In4VCl6 (No. 128)
functional: r²SCAN+U+rVV10
mean Bader charge (In): 0.77 e
mean Bader charge (V): 1.44 e
mean Bader charge (Cl): -0.76 e

vacancy-ordered double perovskite Cs2PdI6
functional: r²SCAN+rVV10
mean Bader charge (Cs): 0.82 e
mean Bader charge (Pd): 0.31 e
mean Bader charge (I): -0.33 e

CsVBr3 (No. 194)
functional: r²SCAN+U+rVV10
mean Bader charge (Cs): 0.86 e
mean Bader charge (V): 1.33 e
mean Bader charge (Br): -0.73 e

Mn4ZnGeN2 (No. 187)
functional: DFT (r2SCAN)
mean Bader charge (Mn): 1.01 e
mean Bader charge (Zn): -0.30 e
mean Bader charge (Ge): -0.56 e
mean Bader charge (N): -1.59 e

Zr3TeCl7 (No. 156)
functional: r²SCAN+rVV10
mean Bader charge (Zr): 1.91 e
mean Bader charge (Te): -0.84 e
mean Bader charge (Cl): -0.70 e

C3H10Cl2N2 (No. 14)
functional: r²SCAN+rVV10
mean Bader charge (C): 0.26 e
mean Bader charge (H): 0.18 e
mean Bader charge (N): -0.75 e
mean Bader charge (Cl): -0.51 e

Ba5Si3F (No. 140)
functional: DFT (r2SCAN)
mean Bader charge (Ba): 1.20 e
mean Bader charge (Si): -1.70 e
mean Bader charge (F): -0.89 e

Sc2Rh5In (Pbam)
functional: DFT (r2SCAN)
mean Bader charge (Sc): 1.59 e
mean Bader charge (Rh): -0.71 e
mean Bader charge (In): 0.39 e

Na3Tl3CrBr8 (No. 12)
functional: r²SCAN+U+rVV10
mean Bader charge (Na): 0.87 e
mean Bader charge (Tl): 0.68 e
mean Bader charge (Cr): 1.29 e
mean Bader charge (Br): -0.74 e

Y3Mg3CuAgGa (No. 174)
functional: DFT (r2SCAN)
mean Bader charge (Y): 1.53 e
mean Bader charge (Mg): 1.26 e
mean Bader charge (Cu): -3.18 e
mean Bader charge (Ag): -2.43 e
mean Bader charge (Ga): -2.75 e

Au3Ga2Bi2 (No. 12)
functional: DFT (r2SCAN)
mean Bader charge (Au): -0.72 e
mean Bader charge (Ga): 0.65 e
mean Bader charge (Bi): 0.43 e

clinobarylite (BaBe2Si2O7)
functional: DFT (r2SCAN)
mean Bader charge (Ba): 1.69 e
mean Bader charge (Be): 1.76 e
mean Bader charge (Si): 3.32 e
mean Bader charge (O): -1.69 e